Crystal & Symmetry & Case & Method & Remark & Result \\
\hline
interstitial F in an Ru(0001)-electroded amorphous SiO$_2$ stack with an areal O excess of 1.1 nm⁻² & - & in the electrode, 3.5 Å from interface 2, 10.5×10¹³ cm⁻² & DFT (PBEsol) & one site in one model; not checked against measurements & ΔE$_f$ at the gate-electrode Fermi level, F$_2$ molecules as reference 2.80 eV \\
Cl adsorbed on clean Ru(0001), coverage 1.3 nm⁻² & - & removal of one surface atom as Ru(g), lateral cell area of 0.76 nm² & rev-vdW-DF2//r2SCAN+rVV10 & not checked against measurements; an upper bound & energy of removal at the most favourable site found, using surface ligands where any are needed 8.70 eV \\
Al2O3 on cation-terminated In0.5Ga0.5As(001) & - & O atom (bonded to 3 Al at 1.75 to 1.98 Å; 2.6 Å from the defect's centre; 5.8 Å into the amorphous Al2O3 from the interface) at an O vacancy (charge 0; 4.5 Å into the amorphous Al2O3 from the interface) in a stack & HSE06 ΔSCF & atoms' shifts narrowly missed their lab check; one small model of the interface; the alloy is an ordered stand-in & O 1s binding energy shift relative to the average inside the defect-free amorphous Al$_2$O$_3$ -0.43 eV \\
monoclinic diarsenic triselenide & - & Ta$_\text{i}$ & DD-RSH-CAM & a lower state may be missing; spin-orbit coupling matters here, and is left out; less sure for a partly filled d or f shell; a charge may not be stable; this method missed its lab check & (2-/-) level relative to the valence band maximum 2.14 eV; (2-/-) level's depth below the conduction band minimum 0.04 eV \\
tetragonal BaTiO3 & P4mm & S on O's site, on the 1b site with 2 Ti neighbours at a mean 2.05 Å & DD-RSH-CAM & the perfect host is probably unstable at 0 K & (0/2+) level relative to the valence band maximum 1.88 eV; (0/2+) level's depth below the conduction band minimum 2.47 eV \\
OH overlayer on W(110) & - & simulation cell of 1.14 nm² in the surface plane & RPBE//rev-vdW-DF2 & - & mean energy of formation per adsorbate from H$_2$O(g) and H$_2$(g) at 0.9 per nm² -0.78 eV; mean energy of formation per adsorbate from H$_2$O(g) and H$_2$(g) at 3.5 per nm² -0.81 eV; mean energy of formation per adsorbate from H$_2$O(g) and H$_2$(g) at 5.3 per nm² -0.82 eV; mean energy of formation per adsorbate from H$_2$O(g) and H$_2$(g) at 7.0 per nm² -0.81 eV; mean energy of formation per adsorbate from H$_2$O(g) and H$_2$(g) at 8.8 per nm² -0.78 eV; mean energy of formation per adsorbate from H$_2$O(g) and H$_2$(g) at 10.5 per nm² -0.77 eV \\
hexagonal lanthanum sesquioxide & - & H$_\text{i}$-O$_\text{i}$ associate, lowest formation energy configuration for each q & DFT (r2SCAN) & not checked against measurements & lowest of the three principal elastic dipole components, charge +1, Fermi level pinned to the VBM (positive = lattice dilation) 9.1 eV; intermediate principal value of the force dipole tensor (elastic dipole, positive for dilation of the crystal) in the +1 charge state, E$_F$ at the valence band top 16.1 eV; most positive principal value of the elastic dipole tensor for charge state +1, Fermi level pinned at the VBM (positive for an expansive defect) 20.9 eV \\
AlMe2Cl adsorbed on fluorinated monoclinic ZrO2(-111), with 18.0 F per nm² & - & adsorbed as the whole molecule, 0.75 per square nanometre & r2SCAN+rVV10 & the surface is metastable, as it has a lower form; at best metastable, as a reacted form is lower in r2SCAN+rVV10; a bond of the surface opens & total Bader charge summed over the adsorbate atoms, net of nuclear charge 0.18 e; change in vacuum level on adsorption 0.04 eV \\
subsurface interstitial O under the Rh(111) surface & - & the most weakly bound atom of an adsorbed layer of 10.6 O atoms/nm² (6 per cell), with the others left on the surface, most stable site up to 2.15 Å deep & rev-vdW-DF2 & - & O vib. freq. (fixed host, min. of 3 modes) 510 cm⁻¹; O local vibrational mode (LVM) frequency, middle of three, host frozen 578 cm⁻¹; frequency ν of the stiffest of the three localized O modes with the host held fixed 691 cm⁻¹ \\
Zr atom adsorbed on Si-terminated C49-ZrSi$_2$(021) & - & non-reconstructed surface & RPBE & not checked against measurements; a lower form of the defect may exist; uses lower magnetic states in which it wasn't relaxed; another, rearranged cut of this plane is lower; this ideal face wouldn't be stable in equilibrium & effective formation energy (stoichiometric bulk reference, 300 °C) 1.80 eV \\
AlOF in amorphous form & - & reaction Al* + F* + HCl(g) → AlCl* + HF(g) at a top Al atom (originally bonded to 4 F and 2 O), 1.39 nm² supercell with the surface rebuilt & r2SCAN+rVV10 & not checked against measurements; one site of one small amorphous model & reaction energy of ligand uptake 0.23 eV \\
clean (110) facet of Mo & - & reaction Mo(NMe2)4 → Mo(NMe2)3* + NMe2* (Mo(NMe2)4 = tetrakis(dimethylamido)molybdenum) at a full inhibitor layer of (dimethylamino)trimethylsilane (bound by SiMe3(NMe2) → SiC5H14N* + ½ H2; 2.0 per nm²), lateral cell area: 1.54 nm² & optB88-vdW//r2SCAN+rVV10 & not checked against measurements; a structure isn't fully relaxed; the inhibitors move aside, over an unknown barrier; the top may be a constrained point on the way into the layer & TS energy relative to separated reactants 2.87 eV; transition-state energy difference between the inhibited and uninhibited surfaces (inhibited − uninhibited, each at its best site) 6.70 eV \\